Simulation summary

Calculations on the YCuAs2 (100) surface (I4/mmm) (7.7 Å thick film) with r2SCAN yield an E_surf of 1.14 J m⁻².